Computed values

r2SCAN+rVV10 gives a free-standing (111) film of 6 cation layers cut from monoclinic (P21/c) Hf0.5Zr0.5O2 (Hf and Zr in alternate planes, bare, doped with 1 La for Hf and 1 interstitial H per 49 Å² cell, dopants in the middle layers) (remark: not checked against measurements) a mean effective coordination number (ECoN) of La of 6.7, a mean lanthanum bond length ⟨d⟩ of 2.362 Å, an average net Bader charge per La atom of 2.15 e, a distance between the closest pair of La and H atoms of 2.88 Å and an average change in bond vectors far from the dopants of 0.03 Å.